Computed values

Formula & Case & Theory & Remark & Energy relative to the polar orthorhombic Pca2_1 film [meV per formula unit] \\
\hline
Hf₀.₅Zr₀.₅O₂:Zn (Pca2₁, 3.12% cation-site substitution, 1.56% of O sites vacant for charge balance) & on a (111) polar-phase template at +2% epitaxial strain, in its own energetically favored orientation, one Zr₁₆Hf₁₅ZnO₆₃ quasirandom configuration & PBEsol & not checked against measurements & 0.0 \\
monoclinic P21/c Hf₀.₅Zr₀.₅O₂ with 3.12% cation-site Mg doping and 1.56% of O sites vacant for charge compensation & on a (001) polar-phase template at +1% epitaxial strain, in its own energetically favored orientation, one Zr₁₆Hf₁₅MgO₆₃ quasirandom configuration & LDA & not checked against measurements & -43.0 \\
P42/nmc ZrO₂ containing 3.12% uncompensated V_O per O site & epitaxially constrained to the polar phase's 0% biaxially strained (111) plane, in its own most stable orientation, Zr₃₂O₆₂ cell & HSE06 on r2SCAN+rVV10 geometries & the same calculation in r2SCAN+rVV10 missed its lab check & 24.2 \\
HfO₂ + 6.25 at.% Lu (cation basis), orthorhombic Pbca, antipolar, with 1.56% of O sites empty to balance the dopant charge & on a (001) polar-phase template at -2% epitaxial strain, in its own energetically favored orientation, one Hf₃₀Lu₂O₆₃ quasirandom configuration & r2SCAN+rVV10 & not checked against measurements & -47.0 \\
polar orthorhombic (Pca21) ZrO2 with Be on 3.12% of the cation sites and compensating vacancies on 1.56% of the O sites & clamped to the polar phase's (001) plane at -2% biaxial strain, in its own lowest orientation, one quasi-random Zr31BeO63 cell & LDA & not checked against measurements & -23.8 \\
antipolar orthorhombic Pbca HfO₂ with a cerium cation fraction of 6.25% & on a (001) polar-phase template at +1% epitaxial strain, in its own energetically favored orientation, one Hf₃₀Ce₂O₆₄ quasirandom configuration & LDA & not checked against measurements & -16.7 \\
tetragonal (P42/nmc) ZrO₂:Ga with Ga at a cation-site fraction of 6.25% and compensating V_O at an O-site fraction of 1.56% & on a (001) polar-phase template at -1% epitaxial strain, in its own energetically favored orientation, one Zr₃₀Ga₂O₆₃ quasirandom configuration & PBEsol & the same calculation in r2SCAN+rVV10 missed its lab check & -5.2 \\
tetragonal P42/nmc Hf₀.₅Zr₀.₅O₂ with Ce substituting 12.5% of the cations & on a (001) polar-phase template at -2% epitaxial strain, in its own energetically favored orientation, one Hf₁₄Zr₁₄Ce₄O₆₄ quasirandom configuration & r2SCAN+rVV10 & this method missed its lab check & 16.3 \\